First-principles data

| Formula | Space group | Functional | Result |
|---|---|---|---|
| BaSnF₆ | Cmme | r2SCAN shifted to the HSE06 gap | refractive index at 589 nm for light polarized along a 1.53; refractive index along the b axis at 589 nm 1.54; refractive index along the c axis at 589 nm 1.53 |
| LaTiO₃Br | C2/m | r2SCAN shifted to the HSE06 gap | refractive index along the b axis at 589 nm 2.08; principal refractive index at 589 nm (axis inclined 42° to c) 2.09; n (λ = 589 nm, E at 27° to a) 2.16 |
| Cs2NaNiF6 | C2/m | r2SCAN+U shifted to the HSE06 gap | refractive index along the b axis at 589 nm 1.56; refractive index at 589 nm approximately along c* 1.58; n (λ = 589 nm, E at 8° to a) 1.59 |
| Fe₂Mo₃O₁₂ | P1̄ | r2SCAN+U shifted to the HSE06 gap | principal refractive index at 589 nm (axis inclined 32° to c) 2.13; index of refraction at 589 nm along a principal axis tilted 23° from b 2.15; n (λ = 589 nm, E at 60° to a) 2.20 |